At the DFT (r2SCAN) level, BaSrGa4 [P2/m] shows a mean Ga-site bond distance (CN = 3) of 2.519 Å.